Computed values

[DFT-r2SCAN] FePt5 (No. 65), alternating spin-up and spin-down (010) planes (remark: doubtful: it includes the strain energy of another functional's geometry): E − EFM (reference started ferromagnetic) = 12.55 meV per Fe atom